{"formula": "hydroxylated monoclinic HfO2(-111), with 2.3 terminal OH and 2.3 bridging OH per nm²", "case": "surface Hf atom (bonded to 6 O, and to O of the adsorbate; 1.6 Å below the adsorbate-free surface's top heavy atom; one of 3 alike) beside intact adsorbed Co(CO)3(NO), coverage 0.76 per nm²", "xc": "HSE06 ΔSCF on r²SCAN+rVV10 geometries", "remark": "its lab check passed, but had no case like this; its calibration, in a metal, may not carry over; a bond of the surface opens; less sure for a transition metal in a compound", "Hf 4f7/2 core ionization energy (relative to the vacuum level of the surface with no adsorbate, calibrated using one experimental peak) [eV]": 21.53}